- YUSe4 (C2/m): r2SCAN+rVV10 shifted to the HSE06 gap calculated onset above band gap 0.16 eV, onset of direct absorption at 10 per μm 2.30 eV, direct absorption at 589 nm 3.4 per μm, efficiency of an ideal solar cell 0.5 μm thick by direct absorption 22.8 %